First-principles data

## gas-phase dissociative ionization e⁻ + NiMe → Ni⁺ + CH3 + 2 e⁻
r2SCAN-D4//ωB97X-D3(BJ) results
remark: not checked against measurements; the double hybrid and the other functionals disagree
thermochemical threshold energy at 0 K: 10.69 eV

## tetragonal (P42/nmc) Hf0.5Zr0.5O2 with Al on 6.25% of the cation sites, compensating vacancies on 1.56% of the O sites and uncompensated vacancies on 1.56% of the O sites, stress-free, one quasi-random Hf15Zr15Al2O62 cell
r2SCAN+rVV10 results
volume per cation site: 32.90 Å³

## NH2NH(ads) on NH-precovered Mo(110) with a NH areal density of 12.5 × 10^14 cm⁻², periodic surface cell of 1.12 square nanometres
rev-vdW-DF2 results
net Bader charge on the adsorbate: -0.49 e
work function change on adsorption: 0.06 eV
highest harmonic wavenumber of the adsorbate: 3319 cm-1

## a-InGaZnO (In:Ga:Zn = 2:1:3) with one O atom replaced by N, O site, originally CN = 4 with r(Zn–O) = 1.98, 2.02 Å and r(In–O) = 2.07, 2.23 Å
r2SCAN meta-GGA results
remark: a learned potential made the glass; not checked against measurements, and a related check on crystals missed; one site in one model
transition level above valence band (+1/-1): 0.35 eV

## gas-phase dissociative electron attachment e⁻ + Ir(OMe) → Ir + OCH3⁻
ωB97M-V//ωB97X-D3(BJ) results
remark: not checked against measurements
thermochemical threshold energy at 0 K: 1.33 eV

## clean (10-10) surface of AlN, Al atom (bonded to 3 C, and to N of the surface) of intact adsorbed AlMe3, adsorption density 1.08 nm⁻²
HSE06 ΔSCF on r2SCAN+rVV10 geometries results
remark: its lab check passed, but had no case like this; its calibration, in a metal, may not carry over; at best metastable, as a reacted form is lower
core-level Al 2p3/2 binding energy (from the vacuum level of the adsorbate-free surface, calibrated to one measured line): 77.73 eV

## the gas-phase ion-pair formation e⁻ + BF(NH2)2 → B(NH2)2⁺ + F⁻ + e⁻
ωB97M-V//ωB97X-D3(BJ) results
remark: not checked against measurements
thermochemical threshold energy at 0 K: 9.59 eV

## gaseous iPrNH2⁺, doublet, cation of: isopropylamine
ωB97X-D3(BJ) results
zero-point energy: 3.233 eV